DFT results

The etch step (*Si)(*SiH)2SiCl + HF(g) → (*Si)(*SiH)SiClF + *SiH2 (HF breaking the Si-Si chain bond) on Si(110), with one H on each top Si atom (1.25 nm² cell) was studied in r2SCAN+rVV10, where its Si-F distance at the transition state (a bond that the reaction forms) equals 1.94 Å, its Si-H distance at the transition state (a bond that the reaction forms) equals 1.69 Å, its fluorine–hydrogen separation in the transition state for the bond that breaks equals 1.31 Å, its TS bond distance of the Si–Si bond cleaved in the reaction equals 2.66 Å and its lower limit of the transition-state imaginary vibrational frequency equals 881 cm-1.